DFT-r2SCAN gives VFeAl4 (space group P4/mmm) a volume of 13.8 Å³ per atom. r2SCAN+rVV10 gives AgAlSe4Sn (space group I-4, tetragonal) a bulk modulus of 35 GPa. r2SCAN+rVV10 predicts that CdHgS2 (space group P-4m2, tetragonal) has a shear modulus of 14 GPa and a Young's modulus of 40 GPa. DFT-r2SCAN predicts that I8Sb2Sc8SeTe (space group P2/m, monoclinic) has a density of 4.89 g/cm³, an energy above competing phases of 2 meV/atom, a cohesive energy of 3.97 eV/atom and a states at Fermi level of 0.39 per eV per atom. DFT-r2SCAN gives the (310) surface plane of AsLaO4 (space group I41/amd, tetragonal) a surface energy of 0.74 J/m². r2SCAN+rVV10 predicts that CoF3Sn3 (space group R3m, rhombohedral) has a density of 6.49 g/cm³ and a cohesive energy of 4.10 eV/atom. DFT-r2SCAN gives the (310) surface plane of zircon GeO4Th a surface energy of 1.07 J/m². r2SCAN+rVV10 gives Cd5Li6Sb4Sn (space group I-4, tetragonal) a volume of 23.2 Å³ per atom. r2SCAN+rVV10 predicts that Bi2CaO4 (space group P42/mbc, tetragonal) has a density of 6.55 g/cm³ and a cohesive energy of 4.54 eV/atom. r2SCAN+rVV10 gives InPSeSi (space group P63mc, hexagonal) a volume of 24.6 Å³ per atom. DFT-HSE06 gives GaAl2As3 (space group Cc) a formation energy of -0.56 eV per atom. r2SCAN+rVV10 predicts that AsCd4Sb3 (space group Pc, monoclinic) has a volume of 27.4 Å³ per atom. DFT-r2SCAN gives the (210) surface plane of Co4InSc (space group F-43m, cubic) a surface energy of 2.02 J/m². r2SCAN+rVV10 predicts that Nd3ScBi5 (space group P63/mcm) has a formation energy of -0.97 eV per atom. r2SCAN+rVV10 predicts that GaK2NaSb2 (space group Ibam, orthorhombic) has a computed band gap of 0.78 eV. DFT-r2SCAN gives the (001) surface plane of O6Pt2Sn (space group C2/m, monoclinic) a surface energy of 1.10 J/m². DFT-r2SCAN predicts that Be7Pd4Si (space group R-3m, rhombohedral) has a magnetic moment of 0.00 μB per atom. r2SCAN+rVV10 gives the (01-15) surface plane of CdI6Sn (space group R3, rhombohedral) (remark: may be polar) a surface energy of 0.24 J/m². DFT-r2SCAN gives Be2PdSSe2 (space group P-4m2, tetragonal) a bulk modulus of 88 GPa. DFT-r2SCAN predicts that KIr3Te8 (space group P-1) has a density of 7.60 g/cm³, an energy above competing phases of 38 meV/atom and a cohesive energy of 3.78 eV/atom. an optimally tuned hybrid (PBE-based, with a spin-orbit correction) predicts that AsCsO3Sr (space group P213, cubic) has a computed excess of the least direct gap over the band gap, by the optimally tuned hybrid of 0.07 eV. r2SCAN+rVV10 predicts that PdAs2Se2 (space group R-3m) has a magnetic moment of 0.00 μB per atom. DFT-HSE06 gives Ni2Zr3S6 (space group R3) a computed least direct gap of 1.33 eV. DFT-r2SCAN predicts that AlGaIr2 (space group Fm-3m, cubic) has a shear modulus of 93 GPa and a Young's modulus of 249 GPa.